Computed values

crystal; symmetry; case; theory; remark; result
SrWN₃ (strontium tungsten nitride); P2₁/c; (001) slab; r2SCAN meta-GGA; may be polar; surface energy γ 1.07 J/m²
intermetallic ZrTiCu; I4mm; -; PBEsol+DMFT at 600 K with a fixed double counting, paramagnetic; -; "band gap of the paramagnetic state from DMFT 0.0 eV; m*/m_DFT from DMFT 1.09; electronic specific heat coefficient γ per formula unit from dynamical mean-field theory 4.2 mJ/(mol K²); highest DMFT-calculated instantaneous local moment along the quantization axis 1.66 μB; max. long-lived local moment m_z (DMFT, PM phase) 0.10 μB"
chalcopyrite CuGaTe₂; I4̄2d; -; r²SCAN+rVV10; -; relative energy of the α-NaFeO₂-type phase 208 meV per atom
SrZn2As2; P-3m1; (10-12) surface; r2SCAN meta-GGA; -; surface energy γ 0.62 J/m²
Ni₇(PO₄)₆; P1̄; -; r²SCAN+U; the magnetic order is undecided; magnetic moment 0.27 μB/atom
CaMn2SnO6; R3; -; r²SCAN+U; -; "maximum on-site magnetic moment 4.07 μB; saturation magnetic polarisation J_s 0.80 T; FM stabilisation energy against the most favourable competing order 31 meV per magnetic atom"
intermetallic LaRhIn; P6̄2m; -; r2SCAN meta-GGA; -; magnetic moment 0.00 μB/atom
Cs2MoI6; Fm-3m; -; r²SCAN+rVV10; -; "maximum on-site magnetic moment 1.76 μB; saturation magnetic polarisation J_s 0.06 T; absolute value of the spin polarization at E_F 99 %; FM stabilisation energy against the most favourable competing order 13 meV per magnetic atom"